{"compound": "CCoHf", "space_group": "P6̄2m, No. 189", "method": "r²SCAN", "theoretical band gap [eV]": 0.0}
{"compound": "Li2V2(PO4)3", "space_group": "P21/c", "method": "r2SCAN+U", "theoretical band gap [eV]": 0.5}
{"compound": "CsI₂", "space_group": "C2/m, No. 12", "method": "HSE", "theoretical band gap [eV]": 2.0}
{"compound": "YCoRu2C", "space_group": "P4/mmm", "method": "HSE", "theoretical band gap [eV]": 0.0}
{"compound": "AgBrSeTe", "space_group": "P2₁/c, No. 14", "method": "r2SCAN+rVV10", "theoretical band gap [eV]": 1.3}
{"compound": "C10H17Br2N3", "space_group": "P21", "method": "HSE", "theoretical band gap [eV]": 4.0}
{"compound": "B₂BaPt₇Sr₂", "space_group": "R3̄m, No. 166", "method": "r²SCAN", "theoretical band gap [eV]": 0.0}
{"compound": "NiRuPt14", "space_group": "Amm2", "method": "r²SCAN", "theoretical band gap [eV]": 0.0}